Computed values

Crystal	Symmetry	System	Theory	Remark	Result
Ba2TaS2Se2	I4/mmm, tetragonal	neutral V_Se defect, 35-atom cell, chemical potentials of the pure elements	HSE06	doubtful: it includes the strain energy of another functional's geometry	E_form 3.32 eV
PtPd4(110) slab	I4/m, tetragonal	4.3 Å thick	HSE12s	-	electron work function 4.71 eV
HfPdAu2	Pmmn, orthorhombic	-	PBEsol	-	electronic DOS in a window of about ±0.2 eV centered on the Fermi energy 0.423 states/eV per atom; Voigt–Reuss–Hill shear modulus 54.76 GPa; aggregate Young's modulus Y (VRH) 149.4 GPa; Poisson's ratio (Voigt–Reuss–Hill average) 0.365; isotropic aggregate VP 3.919 km s⁻¹; aggregate shear-wave velocity VS 1.809 km s⁻¹
Ba2InO3Br	P4/nmm	(100) surface, 4.2 Å film	HSE06	-	electron affinity χ 3.16 eV
Mg2ScCd	I4/mmm	-	r²SCAN	-	unit cell dimension a 5.000 Å; c lattice constant 13.94 Å; theoretical density 3.926 g cm⁻³; average nearest-neighbour interatomic distance 3.019 Å; average distance from Mg to its 14 nearest neighbors 3.262 Å
Ba2SrCaS4	P2/m, monoclinic	Cl_S defect (next to 3 Ba, 1 Ca and 2 Sr), 1 of 16 replaced	r²SCAN	-	calculated widest gap in the density of states around EF 2.587 eV; calculated energy of the lowest unoccupied state relative to the highest occupied state 0.000 eV
huanzalaite (MgWO4)	-	Br_O defect (next to 1 W), 1 of 16 replaced	HSE06	doubtful: differences from other cells or methods may come from unequal k-meshes, smearings or other settings	maximum local spin moment 0.442 μB
Au3Cu2Zn3(10-10) slab	P-62m, hexagonal	12.1 Å thick	HSE06	-	electronic DOS in a window of about ±0.2 eV centered on the Fermi energy 0.253 states/eV per atom
MnCoPtGa(110) slab	F-43m, cubic	6.3 Å thick	HSE06	-	electronic DOS in a window of about ±0.2 eV centered on the Fermi energy 0.344 states/eV per atom; electron spin polarization in an energy window around EF -4.89 %; maximum local spin moment 4.308 μB
Ba2AgO4	I4/mmm, tetragonal	-	SevenNet-l3i5 (machine-learned potential)	-	Voigt–Reuss–Hill shear modulus 35.79 GPa; aggregate Young's modulus Y (VRH) 92.73 GPa; stiffness matrix element C11 141.5 GPa; stiffness matrix element C12 51.67 GPa; stiffness matrix element C13 43.47 GPa; stiffness matrix element C33 122.6 GPa
BaMgAl2	C2/m, monoclinic	-	r²SCAN	-	bulk elastic modulus 36 GPa
Pt2PdZn4	I4/mmm	-	r²SCAN	-	electronic DOS in a window of about ±0.4 eV centered on the Fermi energy 0.262 states/eV per atom
Mg6IrZn	I4/mmm	-	r²SCAN	-	unit cell dimension a 4.550 Å; c lattice constant 14.46 Å
ScAlO3(010) slab	P21/m, monoclinic	6.5 Å thick	r2SCAN+rVV10	-	electron affinity χ 1.56 eV
NbMo2ReS8	Pmm2, orthorhombic	neutral Mo_i defect, 24-site supercell	HSE06+D3(BJ)	doubtful: the cells may differ in a second way, such as a distortion that only some of them made, so their differences needn't come from the stated change	electronic DOS in a window of about ±0.4 eV centered on the Fermi energy 0.199 states/eV per atom
Ca8PdAu5	I-4, tetragonal	neutral Ca_i defect, 28-site supercell	PBEsol	-	electronic DOS in a window of about ±0.4 eV centered on the Fermi energy 0.569 states/eV per atom
Rb2CrCl4(100) slab	I4/mmm, tetragonal	5.0 Å thick	r²SCAN	-	net magnetic moment μ 0.57 μB per atom
Cr2Al3(001) slab	P4132, cubic	6.5 Å thick	PBEsol	doubtful	calculated Eg 0.00 eV
Nb16MoRh15	I4/mmm, tetragonal	-	HISS	-	electronic DOS in a window of about ±0.4 eV centered on the Fermi energy 0.680 states/eV per atom
CuIn3(110) slab	P21/m, monoclinic	10.6 Å thick	r2SCAN+D4	doubtful	electronic DOS in a window of about ±0.2 eV centered on the Fermi energy 0.364 states/eV per atom
TiTa2Si2(100) slab	P4/mbm, tetragonal	13.2 Å thick	optB88-vdW	-	electronic DOS in a window of about ±0.2 eV centered on the Fermi energy 0.618 states/eV per atom
La3Pt2Ge4	C2/m, monoclinic	Lu_La defect (site 2 of 2), 16.7% Lu-doped	PBEsol	-	electronic DOS in a window of about ±0.4 eV centered on the Fermi energy 0.514 states/eV per atom
Na2CaP2O7	P-1, triclinic	Ge_P defect (site 2 of 2), 1 of 8 replaced	RS-DDH	-	calculated energy of the lowest unoccupied state relative to the highest occupied state 4.885 eV; cell spin magnetic moment 1 μB; maximum local spin moment 0.805 μB
LN-type ZnSnO3	-	Ru_Sn defect, 1 of 8 replaced	MACE-MPA-0 (machine-learned potential)	-	energy of substitution 2.94 eV
Pb2SSe(100) slab	Pmn21, orthorhombic	4.3 Å thick	PBEsol	-	γ_surf 0.25 J/m²
Tl2Fe3S4	C2/m	-	r²SCAN	-	electronic DOS in a window of about ±0.4 eV centered on the Fermi energy 0.703 states/eV per atom
ZrAgZn2	P4/mmm, tetragonal	neutral Zr_Ag defect, 32-site supercell	HSE03	-	electronic DOS in a window of about ±0.4 eV centered on the Fermi energy 0.490 states/eV per atom
Fe3RhCo2	P4/mmm, tetragonal	-	PBEsol	-	unit cell dimension a 2.846 Å; c lattice constant 8.634 Å; theoretical density 9.217 g cm⁻³; average nearest-neighbour interatomic distance 2.450 Å; minimum interatomic distance 2.425 Å
U2RhC2(001) slab	I4/mmm, tetragonal	6.2 Å thick	PBEsol	-	electronic DOS in a window of about ±0.2 eV centered on the Fermi energy 1.807 states/eV per atom; electron spin polarization in an energy window around EF 65.49 %; maximum local spin moment 0.962 μB
Pd3NiSn6	P21/c, monoclinic	-	r2SCAN+rVV10	-	electronic DOS in a window of about ±0.4 eV centered on the Fermi energy 0.397 states/eV per atom
Ba2SiS4	Ama2, orthorhombic	neutral V_Ba defect (11-fold site), 28-site supercell	WC	doubtful: the moment doesn't fit the electron count, so bands are partly filled on this k-mesh	cell spin magnetic moment 1.01 μB; maximum local spin moment 0.477 μB
TaVSi2P2	P4mm, tetragonal	-	AM05	-	electronic DOS in a window of about ±0.4 eV centered on the Fermi energy 0.261 states/eV per atom